Formula  Symmetry  Method  Energy above the convex hull [meV/atom]  Cohesive energy Ec [eV atom⁻¹]  Density [g/cc]  ΔEf with SOC [eV atom⁻¹]
NpAg2Rb3Br9  #164  r2SCAN+rVV10  47  3.27  4.61  -1.454